DFT results

TlCs₄Cl₅ (I4) by LDA (remark: doubtful) -> conduction-band effective mass 0.76 mₑ
BiZn₂ScO₆ (R3) by LDA -> conduction-band effective mass 0.31 mₑ